- (0001) face of alpha-phase Al₂O₃, hydroxylated to 5.1 terminally bound and 5.1 bridge-bonded OH per nm², N atom (in C9H24HfN3; bonded to 2 C and Hf; one of 3 alike) of the adsorbed product of the step O-H* + Hf(NEtMe)4 → O-Hf(NEtMe)3* + HNEtMe, coverage 0.73 per nm²: r2SCAN ΔSCF on r2SCAN+rVV10 geometries (remark: its lab check passed, but had no case like this; the product may have lower forms) core-level N 1s binding energy (from the vacuum level of the adsorbate-free surface, calibrated to one measured line) 402.45 eV
- clean MgO(100) slab, Si atom (in Cl3Si; bonded to 3 Cl, and to Mg of the surface) of the adsorbed product of the step Si2Cl6 → SiCl3* + SiCl3* (SiCl3 = trichlorosilyl), coverage 0.71 per nm²: PBEsol ΔSCF on r2SCAN+rVV10 geometries (remark: its lab check passed, but had no case like this; the product may have lower forms) core-level Si 2p3/2 binding energy (from the vacuum level of the adsorbate-free surface, calibrated to one measured line) 105.72 eV
- molybdenum (Im3̄m), Cu-Cu pair (Cu on Mo's site), 108-site supercell, 2.66 Å apart, on lattice sites 2.73 Å apart, sharing no host neighbours: RPBE on rescaled r2SCAN geometries (remark: the same calculation in r2SCAN missed its lab check on indium's pairs in Cu and Ag) binding energy (positive if they attract) 0.191 eV
- reaction NiCp2* + O* → Ni(cyclo[CCHCHCHCH])(Cp)* + OH* on Ni(111): harmonic transition-state theory on r2SCAN+rVV10//rev-vdW-DF2 (remark: the same calculation in rev-vdW-DF2 missed its lab check on barriers; an adsorbate's ring lies on the surface, and has nearly left its metal) log10 of the backward rate constant in s⁻¹ (300 °C, per site at unit coverages) -11.6
- reaction of SiH(CH₃)₃ with HBr to form SiBr(CH₃)₃ and H₂ in the gas phase: ωB97X-D3(BJ) Si-Br distance (new bond in the first product) 2.24 Å, Si-Br Mayer bond order (new bond in the first product) 1.06, Hirshfeld charge on the Si in the first product 0.37 e, H-H distance (new bond in the second product) 0.76 Å, H-H Mayer bond order (new bond in the second product) 1.00
- bare (110) surface of GaAs, band of the Ga-N stretch of N bonded to two C and Ga (mixed with the motion of the slab's own bonds; skeletal bend at N bonded to two C and Ga; the lower in wavenumber of 2 such; one mode per cell) at the reacting site after the step SiMe3(NMe2) → SiMe3* + NMe2*, 1.4 nm² cell: DFT (PBEsol) (remark: the product may have lower forms) mean length of the stretching bonds 1.869 Å
- gas-phase dissociation SbMe2(tBu) → SbMe2 + tBu: B2GP-PLYP-D3(BJ)//ωB97X-D3(BJ) (remark: not checked against measurements) bond dissociation energy at 0 K 2.15 eV
- otherwise clean AlSb(110), reaction AsH3(g) + Cl* → AsH2* + HCl(g) (exchange with a surface group; the molecule's H atom bonds to the surface group's Cl atom, and the rest of the molecule stays on the surface) at a surface Al atom, a neighbouring Sb bears H, 1.61 nm² cell: ωB97M-V//r2SCAN+rVV10 (remark: not checked against measurements; a lower path may exist; no saddle was found; the barrier may be largely the molecule's release from another site) activation barrier (from the adsorbed state) 2.26 eV
- Al-site-doped AlSb (F-43m) with 5.4×10²⁰ Zn atoms per cm³ (3.12% of that sublattice), periodic array of neutral dopants, at the undoped r2SCAN+rVV10 lattice, no spin-orbit coupling: LAK on r2SCAN geometries (remark: not checked against measurements) shift of the valence band edge on doping (aligned at the host's cores) 0.096 eV, spectral weight kept by the valence band edge 96 %, share of the valence band edge on Zn 1.8 %, shift of the conduction band edge on doping (aligned at the host's cores) 0.051 eV, spectral weight kept by the conduction band edge 99 %, share of the conduction band edge on Zn 0.8 %
- 4H-SiC slab with SiO₂-covered polar surfaces, C atom (bonded to 1 H at 1.10 Å and 3 Si at 1.86 to 1.87 Å; bonded to the added H; 1.0 Å into the 4H-SiC from the interface at the Si face (0001) of 4H-SiC) at a Si vacancy with added 2 H (charge 0; 3.0 Å into the 4H-SiC from the interface at the Si face (0001) of 4H-SiC) in a stack: PBEsol ΔSCF on HSE06 geometries (remark: atoms' shifts narrowly missed their lab check; one small model of the interface) core-level C 1s binding-energy shift (relative to the mean line inside the 4H-SiC without the defect) 0.22 eV, initial-state part of the C 1s shift (relative to the mean line inside the 4H-SiC without the defect) -0.20 eV, final-state (screening) part of the C 1s shift (relative to the mean line inside the 4H-SiC without the defect) 0.42 eV
- monoclinic zirconia (P2₁/c), Y-for-Zr substitution, net spin 2 μB at charge +1 and 1 μB at charge 0, in a metastable form at charge +1: DD-r2SCAN (remark: the same atoms are lower as another defect; such values missed their lab check) effective phonon energy (charge +1, along the +1/0 configuration coordinate) 34 meV, relaxation energy (charge 0, from the geometry of charge +1) 1.30 eV, Huang Rhys factor (charge 0, from the geometry of charge +1) 31, effective phonon energy (charge 0, along the +1/0 configuration coordinate) 37 meV, emission width at 0 K (electron capture at charge +1) 0.58 eV
- TS1 for aqueous NH₃-assisted Si–Ge hydrolysis of the SiGe model cluster SiH(GeH₃)₂-GeH₃, 3 further explicit waters, etchant at 1 mol/L, direct path with no adduct; at this point: Si-O forms, Si-Ge breaks and H transfer: ωB97M-V/SMD//B3LYP-D4 Si-Ge Wiberg bond order (bond to the leaving group) 0.72, intrinsic atomic orbital charge on the central Si 0.43 e, intrinsic atomic orbital charge on the leaving Ge 0.00 e, Si-O Wiberg bond order (forming bond) 0.33
- low-cristobalite SiO₂(101) carrying 4.9 single (Q³) SiOH groups per 100 Å², reaction O-SiH3* + H2Se → O-SiH2(SeH)* + H2 (co-reactant's ligand exchange; following O-H* + SiH3(NiPr2) → O-SiH3* + HNiPr2; the grafted Si is bonded to one O of the surface), 1.63 nm² cell: transition-state theory on r2SCAN+rVV10 (remark: this method missed its lab check on barriers) log10 of the rate constant of crossing the barrier in s⁻¹ (from the adsorbed state, 300 °C) -3.5, log10 of the rate constant of crossing the barrier in s⁻¹ (from the adsorbed state, 400 °C) -1.4
- amorphous SiOCN with 11% H (modelled as Si40O40N18C10H14), reaction Si-N + H2S → Si-SH + H-N of one molecule with one Si-N bond, at one 1.75 Å bond picked for a low product, with the attacked Si bonded to 2 O and 2 N, and the leaving N to 3 Si at angles of 125° and 126° to the bond, with the molecule beside it, before it reacts: r2SCAN+rVV10 (remark: the glass is a bond-switching model) distance from the attacked Si to the leaving N 1.75 Å, distance from the attacked Si to the molecule's S 4.55 Å, distance from the molecule's S to the transferred H 1.35 Å, distance from the leaving N to the transferred H 4.29 Å
- hydroxylated (1̄11) surface of monoclinic HfO₂ with 2.3 terminal and 2.3 bridging OH groups per nm², surface O atom (bonded to 3 Hf, and to Zr of the adsorbate; 1.2 Å below the adsorbate-free surface's top heavy atom) beside the adsorbed product of the step O-Zr(NMe2)3* + H2O → O-Zr(NMe2)2(OH)* + HNMe2 (earlier: Zr(NMe2)4 binds at O-H and loses NMe2 as HNMe2), coverage 0.76 per nm²: r2SCAN+rVV10 (remark: the product may have lower forms) shortest bond length O-Hf 2.21 Å, longest bond length O-Hf 2.28 Å, bond length O-Zr (to the adsorbate) 2.18 Å
- single Fe adatom on clean TaC(100): RPBE (remark: the same calculation in r2SCAN+rVV10 missed its lab check on metal adatoms) adsorption energy from the free atom (negative if bound) -2.611 eV
- AlSc (Pm3̄m), Bi-for-Al substitution, rich limits set by the pure elements or spontaneous vacancies, ignoring other compounds: RPBE on r2SCAN geometries (remark: not checked against measurements) solution energy (Sc-rich, Bi from bulk Bi) 0.22 eV, solution energy (Al-rich, Bi from bulk Bi) 1.09 eV
- vapor-phase conversion of Co(CO)₂(NO) into CoHBr(CO)₂(NO) via HBr oxidative addition: transition-state theory with Eckart tunneling on r2SCAN-D4//ωB97X-D3(BJ) (remark: the same calculation in ωB97M-V missed its lab check on rates; spin-contaminated; overstated, as the saddle lies below the reactants; may be far slower at low pressure) log10 of the rate constant in cm³ molecule⁻¹ s⁻¹ (100 °C, high-pressure limit) -9.5, log10 of the rate constant in cm³ molecule⁻¹ s⁻¹ (200 °C, high-pressure limit) -9.5, log10 of the rate constant in cm³ molecule⁻¹ s⁻¹ (300 °C, high-pressure limit) -9.6, log10 of the rate constant in cm³ molecule⁻¹ s⁻¹ (400 °C, high-pressure limit) -9.9
- HBr adsorbate on a Sc/Si-terminated ScSi(010) slab (bulk axes c < a < b): rev-vdW-DF2 (remark: some starts fell apart, so it may be short-lived) zero-point energy change on adsorption 0.01 eV, net Bader charge on the adsorbate -0.20 e, work function change on adsorption (one adsorbate per 1.16 nm²) -0.12 eV, highest harmonic wavenumber of the adsorbate 1853 cm-1
- vitreous GeSe, one H2 molecule, at one cell's lowest site, centred 3.35 Å from the nearest atom of the undisturbed glass, closest contact H to Se 3.09 Å, at rest: r2SCAN+rVV10 (remark: a learned potential made the glass) harmonic wavenumber of the guest with the glass held still (highest mode) 4330 cm-1, harmonic wavenumber of the guest with the glass held still (2nd highest mode) 240 cm-1, harmonic wavenumber of the guest with the glass held still (3rd highest mode) 190 cm-1, harmonic wavenumber of the guest with the glass held still (4th highest mode) 140 cm-1
- single Cs atom on freestanding 1H-MoSe₂ monolayer with two adjacent Se column vacancies (four Se atoms missing), where it lands, in a periodic sheet of 77 atoms: r2SCAN+rVV10 highest filled level relative to the vacuum (on the atom's side) -4.30 eV, lowest empty level relative to the vacuum (on the atom's side) -3.83 eV
- an O vacancy with added H near the interface of amorphous HfO2 on monolayer MoS2, 1.1 Å into the amorphous HfO2 from interface 1: HISS (remark: one site in one model; a metastable level in HSE06; the passivant doesn't stay bonded at the defect; includes a wider rearrangement of the stack; a broken-symmetry spin state; its depth differs with its charge; the same calculation in HSE06 missed its lab check) transition level above valence band of monolayer MoS2 (0/-1) 1.87 eV
- bimolecular gas-phase abstraction step GeH₃ + SnCl₂ → GeH₃Cl + SnCl: PW6B95-D3(BJ)//ωB97X-D3(BJ) (remark: the same calculation in ωB97M-V missed its lab check on activation energies; the saddle lies below the separated products) activation enthalpy at 298 K (from separated reactants, doublet path) -16.8 kJ/mol
- Ru(0001) surface with a 1/4 ML p(2×2) oxygen adlayer in hcp hollow sites, C atom (in C12H9Co2O6; bonded to C and 2 Co, and to 2 Ru of the surface) of reacted dicobalt hexacarbonyl tert-butylacetylene (split into C12H9Co2O6 (on O and Ru) and H (on Ru)), coverage 0.57 per nm²: PBEsol ΔSCF on r2SCAN+rVV10 geometries (remark: its lab check passed, but had no case like this; other products may be lower) core-level C 1s binding energy (from the Fermi level, calibrated to one measured line) 284.19 eV